* monoclinic Rb2CaHg2Se4 in C2/m: r2SCAN+rVV10 electron density of states mass 0.23 m_e, effective density of conduction states at 300 K 2.8e+18 per cm³, distance to the next conduction band 0.59 eV, hole mass 1.0 m_e, hole density of states mass 2.2 m_e, effective density of valence states at 300 K 8.3e+19 per cm³
* trigonal LiMnVF6 in P321: r2SCAN+U electron density of states mass 21 m_e, effective density of conduction states at 300 K 2.4e+21 per cm³, distance to the next conduction band of its spin 0.00 eV, distance to the conduction bottom of the other spin 1.27 eV, hole density of states mass 23 m_e, effective density of valence states at 300 K 2.8e+21 per cm³
* orthorhombic barium bismuth tantalate in Cmc2_1: r2SCAN electron density of states mass 1.1 m_e, effective density of conduction states at 300 K 3e+19 per cm³, distance to the next conduction band 0.07 eV, hole mass 3.7 m_e, hole density of states mass 5.6 m_e, effective density of valence states at 300 K 3.4e+20 per cm³
* monoclinic Rb3AuHCl in P2_1/m: r2SCAN+rVV10 electron density of states mass 0.71 m_e, effective density of conduction states at 300 K 1.5e+19 per cm³, distance to the next conduction band 0.30 eV, hole mass 6.6 m_e, hole density of states mass 13 m_e, effective density of valence states at 300 K 1.2e+21 per cm³